Simulation summary

| Formula | Symmetry | Functional | Remark | Mixing energy relative to Sb2S3 and Sb2Se3 in the R-3m structure [meV/atom] |
|---|---|---|---|---|
| Sb4Se5S | Cm | PET-OMAD-S (machine-learned potential) | doubtful: it includes the strain energy of another functional's geometry | 5.456 |